Calculated properties

LAK on r2SCAN geometries predicts that an O atom (bonded to 1 Ga and 2 Zn; 3.77 Å from the defect) at an O vacancy (charge +2; the missing O was bonded to 2 In and 1 Zn; nearest metals In at 1.9 Å, In at 2.3 Å, Zn at 2.4 Å, Ga at 3.4 Å and Ga at 3.5 Å) in amorphous InGaZnO4 (remark: such values missed their lab check; a learned potential made the glass; includes a lasting rearrangement of the glass) has an oxygen-17 quadrupolar coupling C_Q of 4.34 MHz.